DFT (r2SCAN) run on TaSn2 [I4/mcm], Al_Sn center, 1 of 16 replaced finished: substitution energy = 0.0 eV
DFT-PBEsol run on CePdIn4 [Cmcm] finished: volume = 23 Å³ per atom
hybrid DFT (HSE06) run on Zr2Ni2In [Cmmm], (100) slab, film thickness 7.8 Å finished: calculated band gap = 0.0 eV
HISS run on CsC2N5 [C2/c], Ge_C center (2-fold site), 1 of 8 replaced finished: calculated widest gap near the Fermi level = 5.406 eV, calculated gap between filled and empty levels = 5.406 eV
rVV10 run on RhTeBr [P3m1], Pd_Rh center, 1 of 9 replaced finished: substitution energy = 0.4 eV
DFT (LDA) run on GaAlPAs [Pmm2] finished: calculated widest gap near the Fermi level = 1.151 eV, calculated gap between filled and empty levels = 1.151 eV
DFT (r2SCAN) run on SrAs2S6 [P-31m] finished: volume = 24 Å³ per atom
DD-r2SCANH run on Mg2Cd2STe3 [C2], As_Te center (site 2 of 2), 1 of 12 replaced (remark: doubtful) finished: calculated widest gap near the Fermi level = 1.287 eV
SevenNet-0 (machine-learned potential) run on LiSrP [P-6m2], (11-20) surface, 8.5 Å film finished: surface energy = 0.8 J/m²
MACE-MPA-0 (machine-learned potential) run on MnAl12 [Im-3], Cr_Mn center, 1 of 4 replaced finished: substitution energy = 0.4 eV
DFT-PBEsol run on Heusler FeCo2Ga, Au_Fe center, 1 of 8 replaced finished: substitution energy = 1.5 eV
DFT-PBEsol run on CrMnAl2 [P4mm] finished: density of states within about 0.2 eV of the Fermi level = 0.347 states/eV per atom, mean Fermi velocity = 2.998 10⁵ m/s, shear modulus (Hill average) = 125.3 GPa, Young's modulus (Hill average) = 302.3 GPa, elastic constant C11 = 330.2 GPa, elastic constant C12 = 100.2 GPa
HSEsol run on VMo4GeSi2 [I4/mcm], (101) slab, film thickness 4.3 Å finished: density of states within about 0.2 eV of the Fermi level = 0.403 states/eV per atom
SevenNet-l3i5 (machine-learned potential) run on RuPt5 [P4/mmm], (110) slab, film thickness 3.9 Å finished: surface energy = 1.8 J/m²
HSE03 run on BaSrPt [P3m1], (11-20) surface, 11.0 Å film finished: calculated band gap = 0.0 eV
PET-OMat-S (machine-learned potential) run on Co4PdNi [P3m1] finished: formation energy = 0.0 eV per atom
hybrid DFT (HSE06) run on Ba2In3Bi2 [C2/m] (remark: doubtful: it includes the strain energy of another functional's geometry) finished: formation energy = -0.6 eV per atom
PBE0+SOC run on CuAgAu2Ga4O8 [C2/m] finished: calculated band gap = 2.2 eV
DFT-PBEsol run on Y2GaSnGe [P2_1/m], neutral V_Y center, 30-atom supercell finished: mean outward shift of the defect site's first shell of neighbours = -0.015 Å, largest shift of a host atom = 0.159 Å
DFT-PBEsol run on NaBa3TaO6 [R-3c], Zr_Ta center, 1 of 4 replaced finished: net spin moment of the cell = 0.999 μB, largest spin moment on one atom = 0.080 μB
PBEsol+DMFT run on V3WO8 [Immm] finished: calculated band gap = 0.0 eV
DFT-PBEsol run on TaRu2Pt [P4/mmm], neutral Ta_Pt center, 32-atom supercell finished: density of states within about 0.4 eV of the Fermi level = 0.764 states/eV per atom
r2SCAN+rVV10 run on AgCrO3F [C2/m], isolated sheet, 2 monolayers finished: cleavage energy = 0.6 J/m²
DFT-PBEsol run on Hf4RhCu [P4/mmm], (110) slab, film thickness 9.0 Å finished: calculated band gap = 0.0 eV
vdW-DF3-opt1 run on MgRh2Zn2, (100) slab, thickness: approx. 14 Å, indexing: ordered cell finished: calculated band gap = 0.0 eV
hybrid DFT (HSE06) run on Cr2RhN [P-6m2], neutral Cr vacancy, 36-atom cell finished: density of states within about 0.4 eV of the Fermi level = 0.659 states/eV per atom
r2SCAN+rVV10 run on AgSbS2 [P-1], Cd_Ag center (2-fold site), 1 of 8 replaced finished: substitution energy = 0.3 eV
DFT (r2SCAN) run on Hf2TiC2 [C2/m], (100) slab, film thickness 9.5 Å finished: density of states within about 0.2 eV of the Fermi level = 0.562 states/eV per atom
GAM run on Cu7Zn2 [P-62m], (10-10) slab, film thickness 18.0 Å (remark: doubtful: it includes the strain energy of another functional's geometry) finished: surface energy = 1.2 J/m²
DFT-PBEsol run on KGdPdO3 [C2/m], (100) slab, film thickness 6.3 Å finished: ionization energy = 3.2 eV
DFT-PBEsol run on Lu2Pt [Pnma], (010) surface, 6.9 Å film finished: density of states within about 0.4 eV of the Fermi level = 1.074 states/eV per atom
DFT (r2SCAN) run on B4PAsSb2 [R3m], (11-20) surface, 7.0 Å film finished: electron affinity = 4.6 eV